Simulation summary

We ran DFT (r2SCAN) on Ru10CrNb5B4 (P4/m) and found that its cell volume per atom is 13.0 Å³ per atom.

We ran r²SCAN with spin–orbit coupling on SnBa2CsS4Cl (I4/mcm) and found that its SOC-induced valence-band spin splitting is 0.00 meV, its valence-band spin-splitting coefficient α is 0.00 eV Å, its SOC-induced conduction-band spin splitting is 0.00 meV and its coefficient α of the linear-in-k spin splitting in the conduction band is 0.00 eV Å.

When Pt3Te2 (R32) is calculated with DFT (r2SCAN), the stiffness matrix element C11 is 179 GPa, the stiffness matrix element C12 is 106 GPa, the stiffness matrix element C13 is 77.2 GPa, the stiffness matrix element C33 is 183 GPa, the stiffness matrix element C44 is 31.5 GPa and the stiffness matrix element C14 is 0.9 GPa.

When Fe4Mn2Cr (P1) is calculated with DFT (r2SCAN), the Fermi-level DOS projected onto Cr 3d orbitals (per eV per Cr atom) is 0.37, the Fermi-level DOS projected onto Mn 3d orbitals (per eV per Mn atom) is 0.41 and the Fermi-level DOS projected onto Fe 3d orbitals (per eV per Fe atom) is 0.48.